compound, method, energy difference ΔE with respect to the Imma phase [meV/atom]
beta-quartz silicon(IV) oxide, non-SCC DFTB (tight binding), -6.52